Calculations on NdCuAl3 (I4mm) with DFT (r2SCAN) yield a density of 5.08 g/cm³, an energy above competing phases of -26 meV/atom and a states at Fermi level of 0.25 per eV per atom.
With DFT (r2SCAN), we obtain for KNbB2O6 (Cc) a density of 3.12 g/cm³, an energy above competing phases of 10 meV/atom and a cohesive energy of 6.36 eV/atom.
With r²SCAN+rVV10, we obtain for Na2ZnS2 (Ibam) a density of 2.86 g/cm³, an energy above competing phases of 15 meV/atom and a cohesive energy of 3.19 eV/atom.
With DFT (r2SCAN), we obtain for Mg2Pt2GeSi (P21/m) a density of 9.04 g/cm³, an energy above competing phases of 19 meV/atom, a cohesive energy of 4.60 eV/atom and a states at Fermi level of 0.28 per eV per atom.
With DFT (r2SCAN), we obtain for Rh2GaSn3 (Cmmm) a density of 9.15 g/cm³, a cohesive energy of 4.29 eV/atom and a states at Fermi level of 0.365 per eV per atom.
With r²SCAN+rVV10, we obtain for HfHg (P4/mmm) a density of 15.45 g/cm³, an energy above competing phases of 17 meV/atom, a cohesive energy of 3.84 eV/atom and a states at Fermi level of 0.72 per eV per atom.
Calculations on TaO(PO4) (P4/nmm) with DFT (PBEsol) yield a density of 5.82 g/cm³.
With DFT (r2SCAN), we obtain for KNaGdTaO5 (P4/nmm) a density of 6.05 g/cm³, an energy above competing phases of -12 meV/atom and a cohesive energy of 6.09 eV/atom.
Calculations on CdAlCl4 (P-1) with DFT (r2SCAN) yield a density of 2.66 g/cm³, an energy above competing phases of -15 meV/atom and a cohesive energy of 3.19 eV/atom.
With DFT (r2SCAN), we obtain for Li2La3Rh7 (R-3m) a density of 8.98 g/cm³, an energy above competing phases of 38 meV/atom, a cohesive energy of 4.96 eV/atom and a states at Fermi level of 0.69 per eV per atom.
With DFT (PBEsol), we obtain for ScNi3Ru3P4 (Amm2) a density of 7.75 g/cm³ and a states at Fermi level of 0.43 per eV per atom.
Calculations on HfTa (Pm-3m) with DFT (PBE) yield a density of 14.87 g/cm³, an energy above competing phases of 200 meV/atom, a cohesive energy of 7.07 eV/atom and a states at Fermi level of 2.06 per eV per atom.
Calculations on CuZnBr3 (C222) with r²SCAN+rVV10 yield a density of 4.79 g/cm³, an energy above competing phases of 19 meV/atom and a cohesive energy of 2.78 eV/atom.
With DFT (r2SCAN), we obtain for Ni2IrZn2 (C2/m) a density of 11.86 g/cm³, an energy above competing phases of 57 meV/atom, a cohesive energy of 4.00 eV/atom and a states at Fermi level of 0.60 per eV per atom.
With r²SCAN+rVV10, we obtain for Pt11Bi (C2/m) a density of 20.21 g/cm³, a cohesive energy of 5.81 eV/atom and a states at Fermi level of 1.096 per eV per atom.
Calculations on Pb2ZnF6 (Cmce) with DFT (r2SCAN) yield a density of 8.02 g/cm³, an energy above competing phases of -6 meV/atom and a cohesive energy of 3.95 eV/atom.
Calculations on UAl4 (Cmmm) with DFT (r2SCAN) yield a density of 6.10 g/cm³, an energy above competing phases of 44 meV/atom, a cohesive energy of 4.15 eV/atom and a states at Fermi level of 0.46 per eV per atom. As measured, UAl4 (Imma) has a density of 6 g/cm³ (293 K).
With DFT (r2SCAN), we obtain for CsLiWO4 (I-4) a density of 4.46 g/cm³ and a cohesive energy of 5.51 eV/atom.
With DFT (r2SCAN), we obtain for ThNiCu (P-6m2) a density of 10.50 g/cm³, an energy above competing phases of 18 meV/atom, a cohesive energy of 5.11 eV/atom and a states at Fermi level of 0.60 per eV per atom.
Calculations on CuBr-IV (P4/nmm) with r²SCAN+D4 yield a density of 5.51 g/cm³ and an energy above competing phases of 55 meV/atom. When CuBr (zincblende, F-43m) is measured, the density is 5.17 g/cm³.
With r²SCAN+rVV10, we obtain for Gd2GeI2 (P-3m1) a density of 6.38 g/cm³, an energy above competing phases of -45 meV/atom and a cohesive energy of 4.50 eV/atom.
Calculations on LiCu2P2 (I4/mmm) with r²SCAN+rVV10 yield a density of 4.65 g/cm³, an energy above competing phases of -25 meV/atom, a cohesive energy of 3.77 eV/atom and a states at Fermi level of 0.18 per eV per atom.
Calculations on LaAlF6 (R-3) with r²SCAN+rVV10 yield a density of 5.20 g/cm³, an energy above competing phases of 31 meV/atom and a cohesive energy of 5.86 eV/atom.
With DFT (r2SCAN), we obtain for K3B6O10Br (R3m) a density of 2.68 g/cm³, an energy above competing phases of -16 meV/atom and a cohesive energy of 6.01 eV/atom.
With DFT (r2SCAN), we obtain for Li2TiS2 (P-3m1) a density of 2.67 g/cm³, an energy above competing phases of 145 meV/atom and a cohesive energy of 4.17 eV/atom.
Calculations on Be4WO7 (P63mc) with DFT (PBEsol) yield a density of 5.04 g/cm³.
Calculations on Mo3P7 (Im-3m) with DFT (r2SCAN) yield a density of 5.52 g/cm³, a cohesive energy of 4.38 eV/atom and a states at Fermi level of 0.287 per eV per atom.
Calculations on Y2O2S (Immm) with DFT (r2SCAN) yield a density of 4.15 g/cm³, an energy above competing phases of 79 meV/atom and a cohesive energy of 6.81 eV/atom. In the lab, Y2O2S (hexagonal, P-3m1) shows a density of 4.9 g/cm³.
With r²SCAN+rVV10, we obtain for Cs2Cd2O3 (C2/m) a density of 5.92 g/cm³ and a cohesive energy of 3.12 eV/atom.
Calculations on HfSiO4 (I41/amd) with DFT (LDA) yield a density of 7.13 g/cm³. Experiment gives it a density of 7 g/cm³ (hafnon, zircon type).
Calculations on Mg3MoO6 (R3) with r²SCAN+rVV10 yield a density of 4.24 g/cm³ and a cohesive energy of 5.54 eV/atom.
With DFT (PBE), we obtain for Ca2Ir (I4/mcm) a density of 5.91 g/cm³, an energy above competing phases of 26 meV/atom, a cohesive energy of 4.01 eV/atom and a states at Fermi level of 0.58 per eV per atom.